monoclinic TiHfTe4 (space group P2/m, No. 10) (4.5 GPa) was studied in HISS+SOC, where its DOS within ~0.2 eV of E_F equals 0.187 states/eV per atom. Within DFT (LDA), trigonal KCsAsF6 (space group P3m1, No. 156) (remark: doubtful: it relaxed to a cell whose proportions differ from the given one's by over 8%) is found to have a DOS within ~0.2 eV of E_F of 0.480 states/eV per atom. Ga2Al2PSb3 (space group R3m) was studied in DFT (r2SCAN), where its DOS within ~0.2 eV of E_F equals 0.031 states/eV per atom. Within DFT (r2SCAN), CuAgMnSnSe4 (space group I-4) is found to have a DOS within ~0.2 eV of E_F of 0.039 states/eV per atom, a spin polarization near E_F of 72.23 % and a highest spin moment of any atom of 4.423 Bohr magnetons. Pd5Al3 (space group Cmmm) was studied in rVV10, where its DOS within ~0.2 eV of E_F equals 0.383 states/eV per atom. Within DFT-PBEsol, tetragonal BiVZr (space group I4/mmm, No. 139) is found to have a DOS within ~0.2 eV of E_F of 0.770 states/eV per atom, a spin polarization near E_F of -11.52 %, a G_H of 29.98 GPa, a Young's modulus E in the Hill approximation of 80.46 GPa, a C11 of 119.3 GPa and a C12 of 45.00 GPa. orthorhombic MoVGe4 (space group Cmmm, No. 65) was studied in LAK, where its DOS within ~0.2 eV of E_F equals 0.392 states/eV per atom. Within LAK, tetragonal PtV (space group P4/mmm, No. 123) is found to have a DOS within ~0.2 eV of E_F of 0.624 states/eV per atom and a mean carrier speed at the Fermi energy of 4.860 10⁵ m/s. Within DFT (LDA), orthorhombic Pb2Ge3 (space group Imma, No. 74) is found to have a DOS within ~0.2 eV of E_F of 0.142 states/eV per atom. Within OFR2, Pt2Au3 (space group R-3m) (+2% biaxial strain in the (0001) plane) is found to have a DOS within ~0.2 eV of E_F of 0.478 states/eV per atom and a mean biaxial stress (tension positive) of 4.390 GPa. rhombohedral Fe3Cd2Si (space group R-3m, No. 166) was studied in hybrid DFT (HSE06), where its DOS within ~0.2 eV of E_F equals 0.263 states/eV per atom, its spin polarization near E_F equals -48.25 % and its highest spin moment of any atom equals 2.999 Bohr magnetons. Within DFT (r2SCAN), TaNi (space group P4/nmm) (on the lattice of TaPd) is found to have a DOS within ~0.2 eV of E_F of 0.556 states/eV per atom, a mean carrier speed at the Fermi energy of 4.172 10⁵ m/s, an intraband plasma frequency ω_p (isotropic average) of 4.350 eV, an in-plane Drude plasma frequency of 4.798 eV, a Drude ħω_p (c-axis component) of 3.276 eV and a mean ρ_0 × λ over crystal directions of 11.87 10⁻¹⁶ Ω m². Within DFT (r2SCAN), tetragonal Ga2La4N (space group I4/mmm, No. 139) is found to have a DOS within ~0.2 eV of E_F of 0.631 states/eV per atom. Within DFT-PBEsol, tetragonal ZnPd6Hf (space group P4/mmm, No. 123) (+0.75% biaxial strain parallel to (001)) is found to have a DOS within ~0.2 eV of E_F of 0.816 states/eV per atom, a strain energy of 0.831 meV/atom and a mean biaxial stress (tension positive) of 1.185 GPa. Within DFT-PBEsol, PbSi3CGe3 (space group Pmm2) (+1.2% biaxial strain in the (100) plane) is found to have a DOS within ~0.2 eV of E_F of 0.031 states/eV per atom, a strain energy of 3.225 meV/atom and a mean biaxial stress (tension positive) of 2.098 GPa. Within PBEsol+SOC, HfIr (space group P4/mmm) (on the lattice of NbIr) is found to have a DOS within ~0.2 eV of E_F of 0.807 states/eV per atom and a mean carrier speed at the Fermi energy of 6.005 10⁵ m/s. Within DFT-PBEsol, orthorhombic GaCdNi (space group Amm2, No. 38) is found to have a DOS within ~0.2 eV of E_F of 0.437 states/eV per atom, a G_H of 44.78 GPa, a Young's modulus E in the Hill approximation of 117.3 GPa, a Hill-averaged Poisson ratio of 0.309, an isotropic aggregate V_P of 4.506 km s⁻¹ and an aggregate shear-wave velocity V_S of 2.367 km s⁻¹. Within WC, trigonal B4N2PAs (space group P3m1, No. 156) is found to have a DOS within ~0.2 eV of E_F of 0.021 states/eV per atom. Within TM, rhombohedral PtPdH6 (space group R-3, No. 148) (+1.6% biaxial strain parallel to (10-10)) is found to have a DOS within ~0.2 eV of E_F of 0.147 states/eV per atom, a strain energy of 0.665 meV/atom and a mean biaxial stress (tension positive) of 1.309 GPa. Within DFT (r2SCAN), β-ZrSi (space group Cmcm) is found to have a DOS within ~0.2 eV of E_F of 0.266 states/eV per atom, a mean carrier speed at the Fermi energy of 5.119 10⁵ m/s, a G_H of 96.57 GPa, a Young's modulus E in the Hill approximation of 238.3 GPa, a Hill-averaged Poisson ratio of 0.234 and an isotropic aggregate V_P of 7.030 km s⁻¹. W4MoC4 (space group I4/m) was studied in DFT (LDA), where its DOS within ~0.2 eV of E_F equals 0.561 states/eV per atom. tetragonal Nb4TiTaSi4 (space group P4/m, No. 83) (+0.5% biaxial strain parallel to (001)) was studied in hybrid DFT (HSE06), where its DOS within ~0.2 eV of E_F equals 0.403 states/eV per atom, its strain energy equals 1.095 meV/atom and its mean biaxial stress (tension positive) equals 2.084 GPa. tetragonal InZrLu2O (space group P4/mmm, No. 123) was studied in HSEsol+SOC, where its DOS within ~0.2 eV of E_F equals 0.527 states/eV per atom. tetragonal CuLiH (space group P4/mmm, No. 123) (lattice fixed to that of LiPdH) was studied in LDA (VWN), where its DOS within ~0.2 eV of E_F equals 0.240 states/eV per atom and its mean carrier speed at the Fermi energy equals 8.489 10⁵ m/s.